First-principles data

| Formula | Case | Theory | Remark | Result |
|---|---|---|---|---|
| isolated neutral Fe–Cs diatomic system | lowest state found, referenced to the free atoms | scalar-relativistic MP2 | not checked against measurements | interaction energy (0.9 Å apart) 252.9 eV; interaction energy (1 Å apart) 155.0 eV; interaction energy (1.1 Å apart) 97.76 eV; interaction energy (1.2 Å apart) 63.27 eV; interaction energy (1.3 Å apart) 39.73 eV; interaction energy (2 Å apart) 2.104 eV |
| isolated neutral Mo–Pt diatomic system | lowest state found, referenced to the free atoms | scalar-relativistic CCSD(T) | not checked against measurements; lacks spin-orbit coupling, which matters here | interaction energy (1.1 Å apart) 149.0 eV; interaction energy (1.2 Å apart) 91.13 eV; interaction energy (1.3 Å apart) 55.33 eV; interaction energy (1.4 Å apart) 32.81 eV; interaction energy (1.5 Å apart) 18.74 eV; interaction energy (1.6 Å apart) 10.01 eV |
| isolated neutral Na–V diatomic system | lowest state found, referenced to the free atoms | scalar-relativistic ωB97M-V | not checked against measurements | interaction energy (1.6 Å apart) 4.602 eV; interaction energy (1.8 Å apart) 2.206 eV; interaction energy (2 Å apart) 0.775 eV; interaction energy (2.2 Å apart) -0.065 eV; interaction energy (2.4 Å apart) -0.526 eV; interaction energy (2.6 Å apart) -0.752 eV |
| isolated neutral H–Ta diatomic system | lowest state found, referenced to the free atoms | scalar-relativistic LDA | not checked against measurements | interaction energy (0.07 Å apart) 7999.2 eV; interaction energy (0.1 Å apart) 4560.5 eV; interaction energy (0.125 Å apart) 3128.1 eV; interaction energy (0.15 Å apart) 2247.3 eV; interaction energy (0.2 Å apart) 1254.5 eV; interaction energy (0.25 Å apart) 759.0 eV |
| isolated neutral Hf–Pb diatomic system | lowest state found, referenced to the free atoms | scalar-relativistic MP2 | not checked against measurements | interaction energy (1 Å apart) 334.7 eV; interaction energy (1.1 Å apart) 214.6 eV |
| an isolated pair of neutral La and Au atoms | lowest electronic state found, relative to the separate atoms | scalar-relativistic CCSD(T) | not checked against measurements | interaction energy (1 Å apart) 348.1 eV; interaction energy (1.1 Å apart) 217.5 eV; interaction energy (1.2 Å apart) 137.4 eV; interaction energy (1.3 Å apart) 87.55 eV; interaction energy (1.4 Å apart) 56.03 eV; interaction energy (1.5 Å apart) 35.77 eV |
| an isolated pair of neutral Ni and Ga atoms | lowest electronic state found, relative to the separate atoms | scalar-relativistic LDA | not checked against measurements | interaction energy (0.25 Å apart) 9013.0 eV; interaction energy (0.3 Å apart) 5864.7 eV; interaction energy (0.35 Å apart) 3997.2 eV; interaction energy (0.4 Å apart) 2683.5 eV; interaction energy (0.45 Å apart) 1852.1 eV; interaction energy (0.5 Å apart) 1319.4 eV |
| an isolated pair of neutral H and Lu atoms | lowest electronic state found, relative to the separate atoms | scalar-relativistic ωB97M-V | not checked against measurements | interaction energy (0.07 Å apart) 7825.0 eV; interaction energy (0.1 Å apart) 4466.5 eV; interaction energy (0.125 Å apart) 3068.4 eV; interaction energy (0.15 Å apart) 2210.8 eV; interaction energy (0.2 Å apart) 1239.9 eV; interaction energy (0.25 Å apart) 749.4 eV |
| isolated neutral Br–Zr diatomic system | lowest state found, referenced to the free atoms | scalar-relativistic Hartree-Fock | not checked against measurements | interaction energy (0.3 Å apart) 8864.8 eV; interaction energy (0.35 Å apart) 5951.7 eV; interaction energy (0.4 Å apart) 4131.8 eV; interaction energy (0.45 Å apart) 2995.4 eV; interaction energy (0.5 Å apart) 2208.4 eV; interaction energy (0.6 Å apart) 1175.7 eV |
| isolated neutral Au–Hg diatomic system | lowest state found, referenced to the free atoms | scalar-relativistic MP2 | not checked against measurements; less sure, as one determinant describes the pair poorly | interaction energy (1.2 Å apart) 161.2 eV |
| isolated neutral O–Lu diatomic system | lowest state found, referenced to the free atoms | scalar-relativistic PBE0 | not checked against measurements | interaction energy (0.2 Å apart) 8988.5 eV; interaction energy (0.25 Å apart) 5474.7 eV; interaction energy (0.3 Å apart) 3552.6 eV; interaction energy (0.35 Å apart) 2374.4 eV; interaction energy (0.4 Å apart) 1628.3 eV; interaction energy (0.45 Å apart) 1148.8 eV |
| isolated neutral Cr–Re diatomic system | lowest state found, referenced to the free atoms | scalar-relativistic Hartree-Fock | not checked against measurements | interaction energy (0.7 Å apart) 681.9 eV; interaction energy (0.8 Å apart) 383.0 eV; interaction energy (0.9 Å apart) 221.7 eV |